{"compound": "monoclinic zirconium dioxide", "system": "Hg at the Zr position (Hg_Zr), charge -1, spin 1/2, about C1 symmetry, nucleus: O with 3 Zr at 2.05 to 2.16 Å, 2.68 Å from the atom with the most spin", "method": "HSE06", "remark": "this charge is never the stable one", "smallest-magnitude principal value of the ¹⁷O hyperfine tensor [MHz]": 0.36, "¹⁷O HFC principal value A_ii (second largest in magnitude) [MHz]": 0.59, "largest-magnitude principal value of the ¹⁷O hyperfine tensor [MHz]": -12.4, "core contribution to the ¹⁷O Fermi contact term [MHz]": 3.59}
{"compound": "alpha-aluminum oxide", "system": "La–Si complex (La_Al–Si_Al), charge 0, spin 1/2, about C1 symmetry, nucleus: O with 1 Si at 1.71 Å, 2 Al at 1.83 to 1.93 Å and 1 La at 2.55 Å, 1.71 Å from the atom with the most spin", "method": "HSE06", "remark": "this charge is never the stable one", "smallest-magnitude principal value of the ¹⁷O hyperfine tensor [MHz]": -108, "¹⁷O HFC principal value A_ii (second largest in magnitude) [MHz]": -109, "largest-magnitude principal value of the ¹⁷O hyperfine tensor [MHz]": -146, "core contribution to the ¹⁷O Fermi contact term [MHz]": 7.89}